{"formula": "4H-silicon carbide", "case": "O_C center, 4H polytype, hexagonal (h) C site, neutral, O relaxed off the site, 1e20 defects/cm³, averaged over directions", "xc": "r2SCAN + T-matrix and Boltzmann transport", "remark": "this method missed its lab check; rough, as a distortion around the defect is nearly unstable", "lattice thermal conductivity at room temperature with a boundary scattering length of 20 nm [W/m-K]": 24.4, "lattice thermal conductivity at room temperature with a boundary scattering length of 100 nm [W/m-K]": 49.1, "lattice thermal conductivity at room temperature with a boundary scattering length of 1000 nm [W/m-K]": 72.9}